DFT results

With r2SCAN meta-GGA, we obtain for an H on metal at an O vacancy holding two H (charge +2) in amorphous InGaZnO4 of low density (5.24 g/cm³) (remark: such values missed their lab check, which had only other elements; a learned potential made the glass; some sites include a lasting rearrangement of the glass) a ²H C_Q magnitude (mean of 8 sites) of 0.068 MHz, a smallest ²H NMR quadrupolar coupling magnitude C_Q in a set of 8 sites of 0.050 MHz, a magnitude of the ²H NQCC C_Q, highest of 8 sites of 0.078 MHz and a 1σ scatter of absolute ²H C_Q values over 8 sites of 0.010 MHz.
With r2SCAN meta-GGA, we obtain for an H on metal at an O vacancy holding two H (charge +2) in amorphous mixed oxide of indium, gallium and zinc in the atomic proportions 2:1:1 (remark: such values missed their lab check, which had only other elements; a learned potential made the glass; some sites include a lasting rearrangement of the glass) a ²H C_Q magnitude (mean of 7 sites) of 0.052 MHz, a smallest ²H NMR quadrupolar coupling magnitude C_Q in a set of 7 sites of 0.027 MHz, a magnitude of the ²H NQCC C_Q, highest of 7 sites of 0.084 MHz and a 1σ scatter of absolute ²H C_Q values over 7 sites of 0.024 MHz.